Computed values

hexagonal BaCu(CO3)F2 (space group P6_3/m) by DFT-r2SCAN => basal-plane hole effective mass 1.8 m₀
Na2CdFeCl6 (space group P1) by r2SCAN+U => effective mass of holes at an angle of 7° to [10−1] 16 m₀
LiBa3Ir2O9 (space group P63/mmc) by DFT-r2SCAN => basal-plane hole effective mass 4.9 m₀, c-axis hole effective mass 29 m₀
orthorhombic Ca2Ag3F7 (space group Cmc2_1) by DFT-r2SCAN => c-axis hole effective mass 3.9 m₀, mh* along b 9.2 m₀
monoclinic CsK2In3Cl6 (space group C2/m) by r2SCAN+rVV10 => mh* along b 1.4 m₀, c-axis hole effective mass 2.4 m₀
CsAcPdO3 (space group C2/m) by DFT-r2SCAN => mh* along b 1.3 m₀, c-axis hole effective mass 4.6 m₀
Tl3USn2Se6 (space group C2/m) by r2SCAN+rVV10 => effective mass of holes at an angle of 11° to [10−1] 0.56 m₀, mh* along b 0.79 m₀, effective mass of holes at an angle of 8° to [101] 1.7 m₀
triclinic C13H13AgN4O3S (space group P-1) by r2SCAN+rVV10 => effective mass of holes at an angle of 13° to [10−1] 10 m₀, hole effective mass at 25° from the a axis 42 m₀
rhombohedral ordered Fr2K0.5Li0.5GaF6 (space group R-3m) by DFT-r2SCAN => basal-plane hole effective mass 23 m₀
C6H6AgN3O5 (space group P-1) by r2SCAN+rVV10 => hole effective mass at 18° from the normal to the ab plane 35 m₀
monoclinic KBiTe2O8 (space group C2/c) by DFT-r2SCAN => hole effective mass at 9° from the a axis 1.4 m₀, mh* along b 1.5 m₀, hole effective mass at 9° from the normal to the ab plane 2.4 m₀
RbSrTmBr6 (space group P-31c) by r2SCAN+rVV10 => basal-plane hole effective mass 18 m₀, c-axis hole effective mass 2.2 m₀
hexagonal SrAs (space group P-6m2) by r2SCAN+rVV10 => basal-plane hole effective mass 0.84 m₀, c-axis hole effective mass 0.48 m₀
rhombohedral Na2CdNiCl6 (space group R3) by r2SCAN+U => basal-plane hole effective mass 20 m₀, c-axis hole effective mass 24 m₀
H-type lanthanum disilicate by DFT-r2SCAN => hole effective mass at 18° from the b axis 5.9 m₀, hole effective mass at 31° from the a axis 22 m₀, hole effective mass at 30° from the normal to the ab plane 34 m₀
CaAg2F4 (space group Cmmm) by DFT-r2SCAN => c-axis hole effective mass 0.85 m₀, mh* along a 1.3 m₀
wurtzite cadmium oxide by DFT-r2SCAN => basal-plane hole effective mass 1.3 m₀, c-axis hole effective mass 2.7 m₀
monoclinic P2Se (space group Pm) by r2SCAN+rVV10 => hole effective mass at 7° from the normal to the ab plane 0.45 m₀, hole effective mass at 7° from the a axis 1.8 m₀, mh* along b 2.0 m₀
CsHgCdF6 (space group C2/m) by DFT-r2SCAN => hole effective mass at 7° from the normal to the ab plane 4.1 m₀, mh* along b 6.8 m₀, hole effective mass at 7° from the a axis 11 m₀
monoclinic C3H13CaO11P (space group P2_1) by r2SCAN+rVV10 => mh* along a 1.0 m₀, mh* along b 7.1 m₀
rhombohedral CsAuBr2 (space group R-3m) by r2SCAN+rVV10 => basal-plane hole effective mass 5.7 m₀, c-axis hole effective mass 1.1 m₀
monoclinic CaEu2(BO3)2 (space group C2/m) by DFT-r2SCAN => mh* along a 7.3 m₀, mh* along b 16 m₀
monoclinic Cs4CuAgAs2 (space group C2/m) by r2SCAN+rVV10 => mh* along b 0.97 m₀, effective mass of holes along c* 1.9 m₀, mh* along a 4.0 m₀
orthorhombic MnScInS3 (space group Cmcm) by DFT-r2SCAN => c-axis hole effective mass 0.48 m₀, mh* along a 0.71 m₀, mh* along b 0.74 m₀